Simulation summary

DFT-r2SCAN gives the (010) surface of Ga2BAs3 (Cc) a specific surface energy of 0.81 J m-2. DFT-r2SCAN gives the (0001) surface of PbIn6Hf(BO3)8 (R-3, No. 148) a specific surface energy of 1.00 J m-2.